formula & space group & theory & lattice parameter along the a axis [Å] & length of lattice vector c [Å] & ρ [g/cm³] & average nearest-neighbor distance ⟨d_NN⟩ [Å] & separation of the closest pair of atoms [Å] \\
\hline
MnFe2Co & P4mm & DFT-PBEsol & 2.787 & 5.605 & 8.605 & 2.408 & 2.399 \\